DFT results

MnVO4 in Imma (start: r²SCAN) was studied in spin-polarised G0W0@r2SCAN (with PBEsol+U's spin-orbit coupling added), where its r2SCAN+G0W0 band gap with SOC equals 2.04 eV, its CBM spin splitting (G0W0+SOC, r²SCAN starting point) equals 0.00 eV and its position of the lowest empty d state relative to the CBM from r²SCAN-based G₀W₀ with spin-orbit coupling equals 0.00 eV.

Mg2AlCr3S8 in R-3m (start: r²SCAN) was studied in spin-polarised G0W0@r2SCAN (with r2SCAN+U's spin-orbit coupling added), where its r2SCAN+G0W0 band gap with SOC equals 2.89 eV, its CBM spin splitting (G0W0+SOC, r²SCAN starting point) equals 0.00 eV and its position of the lowest empty d state relative to the CBM from r²SCAN-based G₀W₀ with spin-orbit coupling equals 0.00 eV.

Mg2VO3 in P-3m1 (start: r²SCAN) was studied in spin-polarised G0W0@r2SCAN (with PBEsol+U's spin-orbit coupling added), where its r2SCAN+G0W0 band gap with SOC equals 2.92 eV, its CBM spin splitting (G0W0+SOC, r²SCAN starting point) equals 0.00 eV and its position of the lowest empty d state relative to the CBM from r²SCAN-based G₀W₀ with spin-orbit coupling equals 0.98 eV.